DFT results

| Compound | Symmetry | Case | Method | Remark | Surface energy [J m-2] |
|---|---|---|---|---|---|
| Ta2AsP(010) surface | No. 44 | film thickness 6.8 Å | DFT-PBE | - | 2.41 |
| intermetallic TaNiAl2(100) surface | No. 119 | film thickness 7.6 Å | vdW-DF2 | doubtful: it includes the strain energy of another functional's geometry | 1.58 |
| SnGeSiN4(010) surface | No. 11 | film thickness 4.7 Å | PET-OMat-S (machine-learned potential) | - | 1.86 |
| HfTaNbC3 | I4mm | (110) surface, 4.5 Å film | rSCAN | doubtful: it includes the strain energy of another functional's geometry | 1.85 |
| intermetallic TiWNi4(100) surface | No. 12 | film thickness 15.7 Å | DFT-PBE | - | 2.47 |
| Bi2O2Se(101) surface | No. 139 | film thickness 7.4 Å | r²SCAN+rVV10 | doubtful: it includes the strain energy of another functional's geometry | 0.62 |
| Ga2NAs(11-20) surface | No. 160 | film thickness 7.3 Å | DFT (LDA) | doubtful: it includes the strain energy of another functional's geometry | 0.42 |
| HfSnO4 (hafnium tin oxide) | No. 11 | (010) surface, film thickness 5.2 Å | DFT-PBEsol | doubtful: it includes the strain energy of another functional's geometry | 1.75 |
| Ti2OS2(11-20) surface | No. 187 | film thickness 5.0 Å | DFT-PBE | doubtful: it includes the strain energy of another functional's geometry | 0.84 |
| Nb3B2 (niobium boride) | No. 127 | (100) surface, film thickness 12.4 Å | MACE-MPA-0 (machine-learned potential) | - | 2.65 |
| IrPt | C2/m | (100) surface, 13.5 Å film | MACE-MPA-0 (machine-learned potential) | - | 1.98 |
| CaZn2As2 (calcium zinc arsenide) | No. 164 | (10-11) surface, film thickness 6.4 Å | PW91 | doubtful: it includes the strain energy of another functional's geometry | 0.79 |